Simulation summary

Calculations on outward diffusion of N at the ferromagnetic Ni(111) surface (2 N adatoms per cell (4.2 per nm²), the least tightly bound one going from its lowest-energy absorbed state 2.15–4.3 Å deep to the lowest-energy one up to 2.15 Å deep, the rest staying on the surface) with BEEF-vdW + harmonic transition-state theory on rescaled rev-vdW-DF2 geometries and vibrations (remark: not checked against measurements) yield a log10 of the rate constant in s⁻¹ (200 °C) of -3.8, a log10 of the rate constant in s⁻¹ (300 °C) of -0.9 and a log10 of the rate constant in s⁻¹ (400 °C) of 1.2. With r²SCAN+rVV10, we obtain for polar orthorhombic (Pca21) ZrO2 with Y on 12.5% of the cation sites and compensating vacancies on 3.12% of the O sites (clamped to the polar phase's (001) plane at -2% biaxial strain, in its own lowest orientation, one quasi-random Zr28Y4O62 cell) an effective coordination number of Y of 6.8, a mean bond length of Y of 2.291 Å, an effective coordination number of Zr of 6.5, a mean bond length of Zr of 2.132 Å, an effective coordination number of O of 3.3 and a mean bond length of O of 2.143 Å. With harmonic transition-state theory on r²SCAN+rVV10//rev-vdW-DF2, we obtain for the reaction CH2CHCH2* + O* → CH2CHCH* + OH* on Pt(111) (remark: the same calculation in rev-vdW-DF2 missed its lab check on barriers) a log10 of the forward rate constant in s⁻¹ (200 °C, per site at unit coverages) of -2.8, a log10 of the forward rate constant in s⁻¹ (300 °C, per site at unit coverages) of 0.1, a log10 of the forward rate constant in s⁻¹ (400 °C, per site at unit coverages) of 2.1 and a log10 of the backward rate constant in s⁻¹ (300 °C, per site at unit coverages) of 1.2. Calculations on a wurtzite GaN (0001) slab model (space group P63mc, 7 cation layers, no substrate) (p(2×2), +P face capped with 3 OH⁻ and −P face with 3 H⁺, 1 Sc on Ga sites per 35 Å², dopants in the top cation layer of the −P face) with r²SCAN+rVV10 (remark: this method missed its lab check) yield a segregation energy from the film's middle (negative if favorable) of 0.051 eV per Sc.